We ran PBEsol on HSE06 geometries on the (F_C + Sc_Si) complex in 4H-silicon carbide (4H polytype, charge -1, spin 1/2, on the hexagonal site of Si and the quasi-cubic site of C, about Cs symmetry, nucleus: Si with 4 C at 1.88 to 1.90 Å, 5.18 Å from the atom with the most spin, mean of 2 alike) and found that its Voronoi spin population of the atom is 0.022 electrons. When Zr_Hf in o-hafnia (Pca21, #29) (charge -1, spin 1/2, about C1 symmetry, nucleus: Hf with 7 O at 2.05 to 2.23 Å, 3.39 Å from the atom with the most spin) is calculated with DFT-HSE06 (remark: the electron may be partly the host's own), the Voronoi spin population of the atom is 0.029 electrons and the d-orbital spin population in the atom's PAW sphere is 0.024 electrons. When the (Vac_Ge + F_i) complex in germanium (at the measured lattice, charge 0, spin 1/2, about Cs symmetry, nucleus: F with 1 Ge at 1.81 Å, part of the defect, 2.8 Å from the atom with the most spin) is calculated with PBEsol on HSE06 geometries (remark: sensitive to the k-mesh), the Voronoi spin population of the atom is 0.036 electrons. When In_P in indium phosphide (charge +2, spin 1, about C3v symmetry, nucleus: In with 4 In at 2.85 to 3.34 Å, part of the defect and with the most spin) is calculated with DFT-HSE06 (remark: the ground state is unsure), the Voronoi spin population of the atom is 0.647 electrons, the atomic s spin population ρ_s (PAW sphere) is 0.003 electrons, the p contribution to the site's PAW-sphere spin magnetisation is 0.590 electrons and the d-orbital spin population in the atom's PAW sphere is 0.017 electrons. We ran r2SCAN on HSE06 geometries on Sc on Hf's site next to Y on Zr's site in HfZrO4 (Pc) (polar orthorhombic phase, Hf and Zr in alternate (001) planes, charge -1, spin 1/2, about C1 symmetry, nucleus: Hf with 7 O at 2.03 to 2.26 Å, 4.55 Å from the atom with the most spin) (remark: this charge is never the stable one) and found that its Voronoi spin population of the atom is 0.001 electrons. We ran DFT-HSE06 on Ir_Ga in gallium arsenide (charge +1, spin 1/2, about C3v symmetry, nucleus: As with 1 Ir at 2.40 Å and 3 Ga at 2.48 Å, 2.4 Å from the atom with the most spin) (remark: sensitive to the k-mesh) and found that its Voronoi spin population of the atom is 0.160 electrons, its atomic s spin population ρ_s (PAW sphere) is 0.009 electrons and its p contribution to the site's PAW-sphere spin magnetisation is 0.071 electrons. When the (S_N + Zr_Al) complex in aluminum nitride (charge +1, spin 1/2, about Cs symmetry, nucleus: Al with 4 N at 1.86 to 1.90 Å, 3.23 Å from the atom with the most spin, mean of 2 alike) is calculated with PBEsol on HSE06 geometries, the Voronoi spin population of the atom is 0.007 electrons. We ran DD-PBE0 on HSE06 geometries on the (Ge_La + N_O) complex in hexagonal lanthana (charge +1, spin 1/2, on the O site with 4 La at a mean 2.39 Å, about C1 symmetry, nucleus: La with 6 O at 2.36 to 2.69 Å and 1 N at 2.73 Å, 2.73 Å from the atom with the most spin) (remark: this charge is never the stable one) and found that its Voronoi spin population of the atom is 0.015 electrons. We ran DD-PBE0 on HSE06 geometries on Bi on In's site in bixbyite In2O3 (Ia-3) (charge +1, spin 1/2, on the In site with 6 O at a mean 2.19 Å, about C2 symmetry, nucleus: Bi with 6 O at 2.17 to 2.25 Å, part of the defect and with the most spin) and found that its Voronoi spin population of the atom is 0.188 electrons. We ran PBEsol on HSE06 geometries on the (F_O + Y_Hf) complex in hafnon (hafnium silicate) (charge -1, spin 1/2, about Cs symmetry, nucleus: Si with 4 O at 1.64 to 1.68 Å, 2.89 Å from the atom with the most spin) (remark: this charge is never the stable one) and found that its Voronoi spin population of the atom is 0.111 electrons. When the (Ge_C + Vac_C) complex in cubic carbon (Fd-3m, #227) (charge 0, spin 1, about D3d symmetry, nucleus: C with 4 C at 1.53 to 1.55 Å, 2.44 Å from the atom with the most spin, mean of 12 alike) is calculated with r2SCAN on HSE06 geometries, the Voronoi spin population of the atom is 0.018 electrons. We ran DD-PBE0 on HSE06 geometries on Re_Si in β-silicon nitride (charge 0, spin 1/2, about Cs symmetry, nucleus: Si with 4 N at 1.71 to 1.75 Å, 2.98 Å from the atom with the most spin, mean of 2 alike) and found that its Voronoi spin population of the atom is 0.003 electrons.